{"formula": "Sc4TiTe3", "sg": "Pm-3m", "xc": "GGA-PBEsol", "formation enthalpy [eV atom⁻¹]": -0.49}
{"formula": "Bi2S2Se", "sg": "R-3m, No. 166", "xc": "HSE06+D3(BJ)", "remark": "doubtful: it includes the strain energy of another functional's geometry", "formation enthalpy [eV atom⁻¹]": -0.42}
{"formula": "Sr2ZrPbO6", "sg": "P21/c, No. 14", "xc": "r²SCAN", "formation enthalpy [eV atom⁻¹]": -2.81}
{"formula": "LaRuC2", "sg": "P41", "xc": "PET-OMat-S (machine-learned potential)", "formation enthalpy [eV atom⁻¹]": -0.21}
{"formula": "Ga8P3Sb5", "sg": "P3m1", "xc": "PET-OMAD-S (machine-learned potential)", "formation enthalpy [eV atom⁻¹]": -0.16}
{"formula": "CdB2O3F2", "sg": "P31m", "xc": "DFT-LDA", "remark": "doubtful: it includes the strain energy of another functional's geometry", "formation enthalpy [eV atom⁻¹]": -2.53}
{"formula": "TaWSi4", "sg": "P4/nmm, No. 129", "xc": "r²SCAN", "formation enthalpy [eV atom⁻¹]": -0.34}
{"formula": "Pb3Hg2S4Te", "sg": "Imm2", "xc": "WC", "remark": "doubtful: it includes the strain energy of another functional's geometry", "formation enthalpy [eV atom⁻¹]": -0.31}